Simulation summary

formula, symmetry, theory, result
Ba2Nb2O7, C2/m, r2SCAN meta-GGA, elastic constant (C44) 25.4 GPa; elastic constant (C55) 29.7 GPa; elastic constant (C66) 18.3 GPa; elastic constant (C15) -10.7 GPa; elastic constant (C25) 19.2 GPa; elastic constant (C35) 5.8 GPa
Sc2RuZn3, R-3m, r2SCAN meta-GGA, elastic constant (C11) 177 GPa; elastic constant (C12) 93.5 GPa; elastic constant (C13) 78.0 GPa; elastic constant (C33) 232 GPa; elastic constant (C44) 76.2 GPa; elastic constant (C14) 17.6 GPa